Be on Nb's site in amorphous Ni60Nb40, mean over sites by DFT-r2SCAN (remark: not checked against measurements; a learned potential made the glass; only 2 sites gave a value) -> substitutional formation energy referenced to bulk Be and bulk Nb 0.70 eV
AlEt3 adsorbed on W(110), with half a layer of O in threefold hollows (2×1), coverage 0.88 per nm², reacted: split into AlC4H10 (on O) and C2H5 (on W), 1 Al-C bond opened by vdW-DF2 (remark: not checked against measurements; counts from the monomer, though the vapour can be largely dimers; other products may be lower) -> E_ads for reactive adsorption from the gas phase (negative if exothermic) -1.77 eV